Computed values

With DFT-r2SCAN, we obtain for the (101) surface of MgTiN2 (space group I4_1/amd, No. 141) (MgN-terminated, with TiN beneath, from the bulk band edges) an ionization potential of 3.62 eV. With r2SCAN+U, we obtain for the (10-11) surface of 4H-BaSrMn2O6 (terminated by BaO2 (out of BaO3), with Sr beneath, from the bulk band edges) an ionization potential of 4.68 eV.